Simulation summary

formula & case & functional & remark & result \\
\hline
P replacing Ge near the interface of GeO$_{2}$ on Ge(001) & 3.6 Å deep in Ge, measured from interface 1 & DFT-HSE06 & one site in one model; this method missed its lab check & energy of the +1/-1 charge transition level above the valence-band maximum of germanium 0.54 eV \\
interstitial H near the interface of pseudomorphic Ge on Si(001) & 7.3 Å from interface 1 into the Ge, q = +1: bonded to 2 Ge, q = -1: bonded to 1 Ge & HISS & one site in one model; a metastable level in HSE06; a charge may be bound only by the small cell; the same calculation in HSE06 missed its lab check & energy of the +1/0 charge transition level above the valence-band maximum of germanium 0.45 eV \\